DFT results

Fe5Si (iron silicide) (P-3m1, trigonal)
functional: r2SCAN+rVV10
remark: doubtful
formation energy from the elements: -0.17 eV/atom

ScB3N4 (Amm2)
functional: MS2
remark: doubtful: it includes the strain energy of another functional's geometry
formation energy from the elements: -0.77 eV/atom

ordered Hg0.25Mg0.75S0.5Te0.5 (R3m, rhombohedral)
functional: DFT-r2SCAN
remark: doubtful: it includes the strain energy of another functional's geometry
formation energy from the elements: -1.05 eV/atom

Mn2Cr3AlS8 (manganese chromium aluminum sulfide) (R-3m, rhombohedral)
functional: DFT-r2SCAN
formation energy from the elements: -1.17 eV/atom

intermetallic CoAu5In2Bi2 (P3m1, trigonal)
functional: DFT-PBEsol
formation energy from the elements: 0.03 eV/atom

Ta4Mo3Ir (Pmmm)
functional: OFR2
formation energy from the elements: -0.33 eV/atom

intermetallic PtCu3Al4 (Im-3m, cubic)
functional: OFR2
formation energy from the elements: -0.39 eV/atom

AgGaTe2 (P3m1)
functional: DFT-HSE06
remark: doubtful: it includes the strain energy of another functional's geometry
formation energy from the elements: -0.18 eV/atom
experiment: AgGaTe2 (I-42d): formation enthalpy = -119.6 kJ/mol (298 K, EMF)

intermetallic YPd2Tl3 (P6/mmm, hexagonal)
functional: r2SCAN+D3(BJ)
formation energy from the elements: -0.18 eV/atom

LiF2H (R-3m, rhombohedral)
functional: DFT-PBEsol
formation energy from the elements: -2.38 eV/atom
experiment: formation enthalpy = -225.22 kcal/mol (298 K)

LaMnRuP2 (lanthanum manganese ruthenium phosphide) (C2, monoclinic)
functional: DFT-r2SCAN
formation energy from the elements: -0.99 eV/atom

intermetallic Zr2TiMo9 (Immm, orthorhombic)
functional: DFT-HSE06
formation energy from the elements: -0.02 eV/atom

CoNi2Ge (P4/mmm)
functional: DFT (LDA)
formation energy from the elements: -0.26 eV/atom

stannite Cu2CoGeSe4
functional: DFT-r2SCAN
remark: not the ground state
formation energy from the elements: -0.32 eV/atom

ordered HgMnSe0.5Te1.5 (P3m1, trigonal)
functional: DFT-PBEsol
formation energy from the elements: -0.01 eV/atom

Pb3Ag2Zn2P4 (P-3m1)
functional: OFR2
remark: doubtful: it includes the strain energy of another functional's geometry
formation energy from the elements: -0.02 eV/atom

NaLaNb2O6 (sodium lanthanum niobium oxide) (P4/mmm, tetragonal)
functional: MACE-MPA-0 (machine-learned potential)
formation energy from the elements: -2.78 eV/atom

Cd2ZnS2Se (I4mm, tetragonal)
functional: DFT (LDA)
formation energy from the elements: -0.51 eV/atom

intermetallic TaV8Mo (C2/m, monoclinic)
functional: DFT-HSE06
remark: doubtful: it includes the strain energy of another functional's geometry
formation energy from the elements: -0.02 eV/atom

AgAl2S4 (P-42m)
functional: AM05
formation energy from the elements: -0.63 eV/atom

MoReIrGe (F-43m)
functional: rev-vdW-DF2
formation energy from the elements: 0.25 eV/atom

Ni2Te3 (R-3)
functional: MACE-MPA-0 (machine-learned potential)
formation energy from the elements: -0.24 eV/atom

intermetallic Ag2Cu7 (P-31m, trigonal)
functional: r2SCAN+rVV10
formation energy from the elements: 0.10 eV/atom

ZrNiPdSi2 (zirconium nickel palladium silicide) (I-4m2, tetragonal)
functional: DFT (LDA)
formation energy from the elements: -0.86 eV/atom